r²SCAN+rVV10 predicts that the etch step (*O)2SiF2 + HF(g) → (*O)SiF3 + *OH (HF breaking the Si-O back bond) on a-SiO₂, surface OH number density = 4.1 per nm² (bonded neighbors of one Si in the initial state: F (1.58 Å), F (1.58 Å), O (1.59 Å), O (1.61 Å), lateral cell area 1.45 nm²) (remark: one patch of a glass that a learned potential made; one site of one small amorphous model; the surface is metastable, as it has a lower form) has a Bader charge of the reacting O atom at the transition state of -1.59 e, a Bader charge of the reacting Si atom at the transition state of 3.37 e, a Bader charge of the reacting F atom at the transition state of -0.80 e and a Bader charge of the reacting H atom at the transition state of 0.69 e. r²SCAN+rVV10 gives the reaction Mo(CO)6 → Mo(CO)5* + CO at a full inhibitor layer of methanesulfonic acid (bound by MeSO3H + OH* → CH3SO3* + H2O; 3.6 per nm²) on non-crystalline Al₂O₃ with 7.2 surface OH groups per square nanometer (lateral cell area: 1.11 nm²) (remark: an unconfirmed saddle; one patch of a glass that a learned potential made; the slab has a lower form) a Bader charge of the reacting O atom at the transition state of -1.45 e, a Bader charge of the reacting Mo atom at the transition state of 1.44 e and a Bader charge of the reacting C atom at the transition state of 1.15 e. r²SCAN+rVV10 predicts that the reaction C2H2N3* + H* → triazole at a full inhibitor layer of 1,2,4-triazole (bound by triazole + OH* → C2H2N3* + H2O; 4.2 per nm²) on non-crystalline HfO₂ with 6.7 surface OH groups per square nanometer (lateral cell area: 1.19 nm²) (remark: one patch of a glass that a learned potential made; other bonds change too) has a Bader charge of the reacting O atom at the transition state of -1.33 e and a Bader charge of the reacting H atom at the transition state of 0.57 e.